Calculated properties

- Ti₆GaN (#148): DFT (r2SCAN) elastic tensor component C15 -14.0 GPa
- Sc₆SnAs₂S₃ (#12): DFT (r2SCAN) elastic tensor component C11 185 GPa, elastic tensor component C12 41.4 GPa, elastic tensor component C13 34.4 GPa, elastic tensor component C22 147 GPa, elastic tensor component C23 73.9 GPa, elastic tensor component C33 160 GPa
- Ca2Pt4SnSi3 (P-4m2): DFT (r2SCAN) elastic tensor component C11 181 GPa, elastic tensor component C12 75.4 GPa, elastic tensor component C13 120 GPa, elastic tensor component C33 200 GPa, elastic tensor component C44 48.4 GPa, elastic tensor component C66 15.8 GPa
- YRh₄Si₂ (#62): DFT (r2SCAN) elastic tensor component C44 120 GPa, elastic tensor component C55 56.5 GPa, elastic tensor component C66 79.6 GPa
- RuSeS (#43): DFT (r2SCAN) elastic tensor component C11 237 GPa, elastic tensor component C12 62.0 GPa, elastic tensor component C13 119 GPa, elastic tensor component C22 366 GPa, elastic tensor component C23 65.0 GPa, elastic tensor component C33 270 GPa
- Ni5Zn4Ga (P4/mmm): DFT (r2SCAN) elastic tensor component C11 242 GPa, elastic tensor component C12 113 GPa, elastic tensor component C13 161 GPa, elastic tensor component C33 188 GPa, elastic tensor component C44 118 GPa, elastic tensor component C66 82.4 GPa
- Ca₂CrN₃ (#2): DFT (r2SCAN) elastic tensor component C24 2.0 GPa, elastic tensor component C25 -0.2 GPa, elastic tensor component C26 4.2 GPa, elastic tensor component C34 16.2 GPa, elastic tensor component C35 3.9 GPa, elastic tensor component C36 6.3 GPa
- Cs2Ti(IO3)6 (R-3): DFT (r2SCAN) elastic tensor component C15 3.7 GPa
- RuIr3Ga4 (Pmmm): DFT (r2SCAN) elastic tensor component C44 115 GPa, elastic tensor component C55 89.7 GPa, elastic tensor component C66 93.4 GPa
- IrAsSe (#29): DFT (r2SCAN) elastic tensor component C44 91.7 GPa, elastic tensor component C55 91.4 GPa, elastic tensor component C66 92.1 GPa
- Y₄BiTeSe₂ (#10): r2SCAN+rVV10 elastic tensor component C46 26.1 GPa
- SrSnWO₆ (#163): DFT (r2SCAN) elastic tensor component C11 224 GPa, elastic tensor component C12 117 GPa, elastic tensor component C13 54.0 GPa, elastic tensor component C33 94.5 GPa, elastic tensor component C44 37.6 GPa, elastic tensor component C15 16.0 GPa
- Zn2Sn2Sb3P (C2): r2SCAN+rVV10 elastic tensor component C11 94.3 GPa, elastic tensor component C12 41.0 GPa, elastic tensor component C13 30.1 GPa, elastic tensor component C22 82.3 GPa, elastic tensor component C23 42.5 GPa, elastic tensor component C33 93.6 GPa
- AgInSn (#46): DFT (r2SCAN) elastic tensor component C11 88.0 GPa, elastic tensor component C12 47.5 GPa, elastic tensor component C13 48.7 GPa, elastic tensor component C22 90.4 GPa, elastic tensor component C23 47.3 GPa, elastic tensor component C33 89.3 GPa
- C₁₄H₁₀N₄ (#2): r2SCAN+rVV10 elastic tensor component C44 4.0 GPa, elastic tensor component C55 16.9 GPa, elastic tensor component C66 2.5 GPa, elastic tensor component C14 -0.2 GPa, elastic tensor component C15 5.6 GPa, elastic tensor component C16 -1.3 GPa
- ilmenite LiNbO₃: DFT (r2SCAN) elastic tensor component C11 225 GPa, elastic tensor component C12 109 GPa, elastic tensor component C13 19.3 GPa, elastic tensor component C33 132 GPa, elastic tensor component C44 21.8 GPa, elastic tensor component C14 9.2 GPa